Calculated properties

Ag<sub>2</sub>Se<sub>3</sub>Si (C2/c) | AK13 (remark: doubtful) | hole mass (harmonic mean over directions) 1.228 m_e
HfSe<sub>4</sub>Si (I4<sub>1</sub>/amd) | PBEsol | formation energy -0.7 eV per atom
NiPdSn (I4/mmm) | r2SCAN | density 9.806 g/cm³ | mean distance to the nearest neighbour 2.663 Å | lattice constant a 3.895 Å | lattice constant c 12.67 Å | mean distance from the Pd site to its 9 nearest neighbours 2.711 Å
CaNiPb (P4/nmm) | LDA | density of states within about 0.2 eV of the Fermi level 0.757 states/eV per atom
Zn6SeSTe4 (No. 23), (010) biaxial strain, ε = -2.4% | HSE06 | theoretical smallest direct gap 1.236 eV | energy relative to the unstrained cell 9.841 meV/atom | mean in-plane stress, positive in tension -2.842 GPa
Ca3ZnO4 (Pm-3m) | PBEsol (remark: doubtful: the cell and its end members may not have kept one structure) | energy of mixing from CaO and ZnO in the Fm-3m structure 64.74 meV/atom
BaSi<sub>2</sub>SrZn<sub>2</sub> (P-3m1) | HSE12 (remark: without LO-TO splitting) | highest zone-center phonon 278 cm⁻¹
Ni4Sn5Ge3 (P-43m), +2.4% uniaxial strain along [001], other dimensions held | PBEsol | lowest optical phonon at the zone centre (negative if imaginary) 52.83 cm⁻¹
Ba<sub>3</sub>O<sub>4</sub>Pt (I4/mmm) | PBEsol (remark: doubtful) | electron effective mass 0.49 electron masses
CuHfInNi (F-43m) | HSEsol | theoretical band gap 0.0 eV
Al<sub>2</sub>CaSe<sub>2</sub>Te<sub>2</sub> (Pnc2), cell parameters taken from SrAl<sub>2</sub>Te<sub>2</sub>Se<sub>2</sub> | PBE0 | theoretical smallest direct gap 3.500 eV
AlF<sub>6</sub>Li<sub>2</sub>Na (R-3) | r2SCAN0 | theoretical band gap 11.6 eV